DFT results

Task: estimate the RPA@r²SCAN result for ScPt2Cd in P4/mmm.
Answer: formation energy from the elements -0.8 eV per atom